Calculated properties

Formula & Symmetry & System & Theory & Remark & Result \\
\hline
cubic Hf1 N4 Nb3 & Pm-3m & - & PBEsol & - & cell volume per atom 10.7 Å³/atom \\
Hf1 S5 Se1 Sn2 & - & two-dimensional (2D) nanosheet, in-plane strain: -0.75%, biaxial & optB88-vdW & doubtful & ionisation energy 6.76 eV \\
hexagonal B1 N1 P1 Ru1 & P-6m2 & - & LDA & doubtful: it relaxed to a cell whose proportions differ from the given one's by over 8% & heat of formation 0.27 eV per atom \\
HfZr3O8 & Amm2 & -1.5% biaxial strain in the (001) plane & PET-MAD-S 1.6 (machine-learned potential) & - & energy difference ΔE with respect to the unstrained lattice 9.286 meV/atom; avg. in-plane stress (+ = tension) -9.001 GPa \\